* Hf₆MnZn₅ in Immm, No. 71: vdW-DF-cx calculated bandgap 0.00 eV
* Mg₂RhSi in P6₃/mmc, No. 194: SCAN+rVV10 calculated bandgap 0.00 eV
* SnPtS₄ in C2/m, No. 12: HSE06 calculated bandgap 1.79 eV
* Al₂Cu, (010)-oriented slab, about 8 Å thick ({110} on the underlying cubic axes), with Ru for the outermost Cu: HSE06 calculated bandgap 0.00 eV
* Nb3WC4 in Fmm2: HSE06 calculated bandgap 0.00 eV
* NbMoCo4 in P-3m1: PBEsol+DMFT calculated bandgap 0.00 eV
* SnGe₂ZnO₄ in Pm, No. 6: DD-RSH-CAM calculated bandgap 2.08 eV
* Mg₂CdS₂Se in Cmc2₁, No. 36, (010) surface, 10.7 Å film: GGA-PBEsol calculated bandgap 2.35 eV
* Pd₅Se in C2/m, No. 12: HISS calculated bandgap 0.00 eV
* AgAuAl₂STe₃ in P1, No. 1: HSE06 calculated bandgap 1.59 eV
* ZnMoO₄ in P2/c, No. 13, (110) surface, 7.2 Å film: HISS calculated bandgap 4.72 eV [experiment: bulk ZnMoO4 (wolframite, P2/c): band gap 3.22 eV]
* Hf₂MoPd in P4/mmm, No. 123: r2SCAN+SOC calculated bandgap 0.00 eV
* YScCu in P4/nmm, No. 129: LDA calculated bandgap 0.00 eV
* TiCoNiZn in I-4m2, (100) surface, 3.8 Å film: HSE06 calculated bandgap 0.00 eV
* CaAg₂S₂ in P3̄m1, No. 164, (112̄0) surface, 8.3 Å film: LDA+SOC calculated bandgap 0.91 eV
* NaCl-type SnSe, (110) surface, 12.6 Å film: HSE03 calculated bandgap 0.60 eV [experiment: bulk SnSe (B29, Pnma): band gap 0.88 eV]